Computed values

vdW-DF-cx run on trigonal SnTaHfSe₆ in P3m1, #156 finished: mean density of states in a window of roughly ±0.2 eV centred on E_F = 0.287 states/eV per atom
OFR2 run on A15 AuV₃ in Pm3̄n, #223, biaxially strained by +2.4% in the (001) plane (remark: doubtful: the average over energy may be far from the value at the Fermi level itself, and can even change the other way) finished: mean density of states in a window of roughly ±0.2 eV centred on E_F = 1.740 states/eV per atom
hybrid DFT (HSE06) run on Hf4AgGaN2 in P-6m2 finished: mean density of states in a window of roughly ±0.2 eV centred on E_F = 0.314 states/eV per atom
v2-sregTM run on rhombohedral Cu₄SrP₂ in R3̄m, #166 finished: mean density of states in a window of roughly ±0.2 eV centred on E_F = 0.231 states/eV per atom